Computed values

Q: What does r²SCAN give for Y5CoAg4 (space group P4/mmm)?
A: The logarithmic derivative of the magnetic moment with respect to volume is 0.90 and the bulk modulus under hydrostatic loading is 71.8 GPa.

Q: What does r²SCAN give for Au$_2$Sc$_4$O (space group I4/mmm, no. 139)?
A: The lightness (L*) is 74, the CIE a* is -5, the colour coordinate b* is -2 and the chroma C* is 6.

Task: estimate the r²SCAN result for Al$_2$NbSc (space group P4/mmm, no. 123).
Answer: ΔH$_f$ -0.34 eV atom⁻¹

Task: estimate the r²SCAN+rVV10 result for NaCePo2 (space group R-3m).
Answer: Ce–Po nearest-neighbor distance 3.28 Å and Na–Po nearest-neighbor distance 3.31 Å

Task: estimate the r²SCAN result for Ba2Ni4InSn (space group P-3m1).
Answer: Ba 5d partial density of states at the Fermi level per eV per Ba atom 0.39, Ni 3d partial density of states at the Fermi level per eV per Ni atom 0.73, In 5s partial density of states at the Fermi level per eV per In atom 0.041, In 5p partial density of states at the Fermi level per eV per In atom 0.55, Sn 5s partial density of states at the Fermi level per eV per Sn atom 0.023 and Sn 5p partial density of states at the Fermi level per eV per Sn atom 0.61

Task: estimate the GW (G0W0 from r²SCAN) result for palmierite-type Ba$_3$P$_2$O$_8$.
Answer: theoretical direct gap E$_g$^dir 8.32 eV, quasiparticle renormalization factor Z at the VBM 0.80, quasiparticle weight at the conduction band minimum 0.86, theoretical band-gap energy (incl. SOC) 8.27 eV and theoretical minimum vertical band gap in the presence of SOC 8.31 eV

Task: estimate the r²SCAN+rVV10 result for C16H11BrI2Te (space group P-1).
Answer: carbon 2p occupation number per atom 3.1, hydrogen 1s occupation number per atom 0.7, VBM-referenced center of mass of the occupied H 1s partial DOS -5.90 eV, tellurium 5s occupation number per atom 1.7, VBM-referenced center of mass of the occupied Te 5s partial DOS -11.02 eV and tellurium 5p occupation number per atom 3.2

Task: estimate the r²SCAN+rVV10 result for La$_4$As$_2$PSe (space group P2/m, no. 10).
Answer: lanthanum 5d occupation number per atom 1.9, lanthanum 4f occupation number per atom 0.2, band center ε_4f − E$_F$ of occupied La states -2.17 eV, arsenic 4s occupation number per atom 1.5, band center ε_4s − E$_F$ of occupied As states -10.35 eV and arsenic 4p occupation number per atom 3.8

Q: What does r²SCAN+rVV10 give for Au$_2$Sr$_2$Sb (space group C2/m, no. 12)?
A: The Sr 4d partial density of states at the Fermi level per eV per Sr atom is 0.31, the Au 5d partial density of states at the Fermi level per eV per Au atom is 0.057, the Sb 5s partial density of states at the Fermi level per eV per Sb atom is 0.017 and the Sb 5p partial density of states at the Fermi level per eV per Sb atom is 0.50.

Q: What does HSE give for Mg$_2$MnP$_2$O$_8$ (space group P2$_1$/c, no. 14)?
A: The largest sphere-integrated Mn moment magnitude is 4.27 μB.

Q: What does r²SCAN give for Sn$_4$Ni$_8$CaSr (space group I422, no. 97)?
A: The ΔH$_f$ is -0.30 eV atom⁻¹.

Task: estimate the r²SCAN result for Rh$_3$Co$_3$W$_2$ (space group Pm, no. 6).
Answer: Drude plasma frequency 2.65 eV, r.m.s. Fermi speed 2.44 ×10⁵ m/s, ρ$_0$ × λ 19.6 ×10⁻¹⁶ Ω m², plasma frequency along the direction where it is lowest 2.26 eV, highest plasma frequency ω$_p$ in any direction 3.06 eV and ρ$_{0λ}$ along the best axis 14.1 ×10⁻¹⁶ Ω m²